First-principles data

We ran PW91 on a freestanding sheet of PtZrSe4 and found that its E_vac − E_CBM is 4.74 eV.
We ran DFT-HSE06 on a freestanding sheet of GeBi2Te4 and found that its E_vac − E_CBM is 4.07 eV.
When a freestanding sheet of InScTe3 is calculated with DFT-PBE (remark: doubtful), the E_vac − E_CBM is 3.77 eV.
We ran DFT-PBEsol on a freestanding sheet of GaAlIn4Se6 (remark: doubtful) and found that its E_vac − E_CBM is 4.24 eV.
When a freestanding sheet of PbI2 (plumbous iodide) is calculated with DFT (LDA), the E_vac − E_CBM is 4.00 eV.
When a freestanding sheet of PbSe (lead monoselenide) is calculated with DFT (LDA), the E_vac − E_CBM is 3.54 eV.
We ran r²SCAN+D3(BJ)-ATM on a freestanding sheet of BiSbTe2Se (remark: doubtful) and found that its E_vac − E_CBM is 4.69 eV.
When a freestanding sheet of Sb2Se3 (diantimony triselenide) is calculated with PBE+D3(BJ), the E_vac − E_CBM is 4.38 eV.
When a freestanding sheet of GaSe (gallium monoselenide) is calculated with PBEsol+D3(BJ), the E_vac − E_CBM is 3.70 eV.
We ran rev-vdW-DF2 on a freestanding sheet of ordered Hf0.75Ti0.25Se2 (uniaxial strain of -0.5% in the sheet plane, transverse to the shortest primitive vector) and found that its E_vac − E_CBM is 5.38 eV.
When a sheet of HfPtS2Se2 is calculated with DFT-r2SCAN, the E_vac − E_CBM is 5.09 eV.
We ran DFT-PBE on a freestanding sheet of P (elemental phosphorus) and found that its E_vac − E_CBM is 4.15 eV.
When a freestanding sheet of PtPdSe2S2 (εxx = +2.25%, other strain components zero, x ∥ shortest lattice vector) is calculated with DFT-PBEsol, the E_vac − E_CBM is 4.28 eV.
When a sheet of HfNBr is calculated with DFT-PBE, the E_vac − E_CBM is 4.25 eV.
We ran DFT-PBE on a freestanding sheet of HAlO2 (uniaxial strain of +2.4% in the sheet plane, transverse to the shortest primitive vector) and found that its E_vac − E_CBM is 1.45 eV.
When a freestanding sheet of BAs (boron monoarsenide) is calculated with DFT-r2SCAN, the E_vac − E_CBM is 4.11 eV.
When a freestanding sheet of CdPSe3 (in-plane strain: +4%, biaxial) is calculated with HSE06@PBE, the E_vac − E_CBM is 4.40 eV.
When a freestanding sheet of MnSb2F12 (uniaxial strain of +0.75% in the sheet plane, transverse to the shortest primitive vector) is calculated with DFT-r2SCAN, the E_vac − E_CBM is 5.64 eV.
We ran DFT-PBEsol on a freestanding sheet of NiRuCl6 and found that its E_vac − E_CBM is 5.86 eV.
When a freestanding sheet of SnSSe (in the PtSSe lattice) is calculated with HSEsol, the E_vac − E_CBM is 4.89 eV.
When a freestanding sheet of ordered Bi2S1.5Te1.5 (εyy = +3%, other strain components zero, y in-plane and ⊥ shortest lattice vector) is calculated with DFT-PBE (remark: doubtful), the E_vac − E_CBM is 4.46 eV.
When a freestanding sheet of GaTe (gallium monotelluride) (εyy = +6%, other strain components zero, y in-plane and ⊥ shortest lattice vector) is calculated with DFT-r2SCAN, the E_vac − E_CBM is 4.00 eV.
We ran HSE06@PBE on a freestanding sheet of SbNbC2 (remark: doubtful) and found that its E_vac − E_CBM is 4.79 eV.
When a freestanding sheet of PdSeO3 (palladium(II) selenite) is calculated with DFT-PBEsol, the E_vac − E_CBM is 4.15 eV.
When a freestanding sheet of ordered MoSe0.5S1.5 (in-plane strain: +0.8%, biaxial) is calculated with PW91, the E_vac − E_CBM is 4.37 eV.
We ran DFT-HSE06 on a freestanding sheet of SnSe (stannous selenide) (in the GeSe lattice) and found that its E_vac − E_CBM is 3.11 eV.
We ran DFT-PBEsol on a freestanding sheet of GaSbSe2Te (remark: doubtful) and found that its E_vac − E_CBM is 5.19 eV.
We ran HSE06@PBE on a freestanding sheet of GaIn2S3 and found that its E_vac − E_CBM is 3.89 eV.
When a freestanding sheet of BiSnSbTe4 is calculated with PW91, the E_vac − E_CBM is 4.46 eV.
We ran DFT-PBEsol on a sheet of MoSeTe (remark: doubtful) and found that its E_vac − E_CBM is 3.52 eV.
We ran WC on a sheet of Sb2SeTe2 (+0.8% biaxial strain in its plane) (remark: doubtful) and found that its E_vac − E_CBM is 4.28 eV.
When a freestanding sheet of ordered Mo0.5W0.5S2 is calculated with DFT (LDA), the E_vac − E_CBM is 4.39 eV.